DFT results

Crystal, Symmetry, Functional, Remark, Enthalpy of mixing ΔH_mix from the Cmmm end members TiV2Mo3 and ZrV2Mo3 [meV atom⁻¹]
Mo6TiV4Zr, "C2/m, monoclinic", DFT-LDA, doubtful: it includes the strain energy of another functional's geometry, 5.635